First-principles data

Q: What does PBE+D3(BJ) give for PtS4Ta in P2/m, #10?
A: The unit-cell parameter a is 5.480 Å, the b-axis lattice constant is 3.498 Å, the lattice parameter c is 5.977 Å, the volumetric mass density is 7.309 g/cc, the average distance from each atom to its closest neighbor is 2.428 Å and the β angle of the conventional unit cell is 90.50 deg.